Hf3PbO [Cmcm], (010) in-plane biaxial strain of -2%; DFT-r2SCAN; average volume per atom: 17.7 Å³ per atom
NiAgPd2Sn2 [P3m1]; DFT-HSE06; density of electronic states g(E) within roughly 0.2 eV on either side of the Fermi level: 0.244 states/eV per atom